Task: estimate the DFT (PBEsol) result for CoCuAl in Imma, orthorhombic.
Answer: density of states within about 0.2 eV of the Fermi level 0.628 states/eV per atom, spin polarisation near the Fermi level -31.41 % and largest spin moment on one atom 0.935 μB